Computed values

With r²SCAN, we obtain for Pt₄Ge₅ (space group #116) a magnetic moment of 0.00 μ_B/atom.
With r²SCAN, we obtain for InAl(BO3)2 (space group R32) a shear modulus G of 103 GPa and a tensile modulus of 264 GPa.